crystal	case	theory	remark	result
C_O-H complex near the a-HfO2/a-InGa3Zn2O8 interface	6.8 Å into the a-InGa3Zn2O8 from interface 2	TASK	one site in one model; a metastable level in HSE06; includes a wider rearrangement of the stack; an unsure charge correction; the same calculation in HSE06 missed its lab check	trap energy ET − EV for the +4/+3 transition, with respect to the a-InGa3Zn2O8 valence band 1.33 eV
interstitial B atom in the vicinity of the a-Al2O3/a-InGa3Zn2O8 interface	1.4 Å into the amorphous InGa3Zn2O8 from interface 2, bonded to 4 O at charge +3, bonded to 1 Ga + 2 O at charge +1	HSE06	one site in one model; one charge is only metastable; the glass itself may hold the carrier; includes a wider rearrangement of the stack; the defect moves or rebonds away from this site; not converged with the cell's size; an unsure charge correction; its depth differs with its charge; this method missed its lab check	trap energy ET − EV for the +3/+1 transition, with respect to the a-InGa3Zn2O8 valence band 3.48 eV; trap depth below the conduction band of amorphous InGa3Zn2O8, +3/+1 transition -0.61 eV; trap energy ET − EV for the +3/+1 transition, with respect to the a-Al2O3 valence band 3.09 eV; trap depth below the conduction band of amorphous Al2O3, +3/+1 transition 2.34 eV